Computed values

Calculations on YLuO3 in R3c with GGA-PBE (remark: doubtful) yield a hole effective mass (harmonic mean over directions) of 2.027 m0.
With GGA-PBE, we obtain for BaCaHf2O6 in Pm (remark: doubtful) a hole effective mass (harmonic mean over directions) of 1.676 m0.
Calculations on GeSi3O8 in P3 (-2% equibiaxial strain in (11-20)) with GGA-PBEsol yield a hole effective mass (harmonic mean over directions) of 1.892 m0, a strain energy Es of 6.823 meV per atom and a direction-averaged in-plane stress σip (positive for tension) of -3.329 GPa.
With GGA-PBE, we obtain for ScAlO3 in Pm-3m a hole effective mass (harmonic mean over directions) of 0.649 m0, a G_Hill of 129.9 GPa, a VRH-averaged elastic modulus E of 320.7 GPa, a total energy with respect to the R-3c structure of 325.3 meV per atom and a ν_VRH of 0.234. In the lab, ScAlO3 (perovskite, Pnma) shows a shear modulus of 140 GPa (isotropic aggregate).